Calculated properties

Calculations on the aqueous cleavage of the Si-Si bond of Si(OH)2-Si on an edge of a ten-atom cage cut from silicon and capped with H, as on a (100) face (a cluster model of silicon) by acid hydrolysis with H3O⁺ (3 further explicit waters, etchant at 1 mol/L, direct path with no adduct) with ωB97M-V/SMD//B3LYP-D4 (remark: this method missed its lab check; probably too high, as the hydronium must stay beside the bond) yield a relative electronic energy of the pre-reactive complex (separated reactants set to zero) of -41.9 kJ/mol, an electronic energy of the first transition state relative to the separated reactants (Si-O forms, Si-Si breaks and H transfer) of 45.4 kJ/mol, a ΔE_elec of the intermediate (bond ruptured, new substituent on the central atom) relative to infinitely separated reactants of 39.9 kJ/mol, an electronic energy of the second transition state (2 hydrogen transfers) with respect to the isolated reactants of 48.5 kJ/mol and a ΔE_elec of the product complex vs. separated reactants of -114.5 kJ/mol.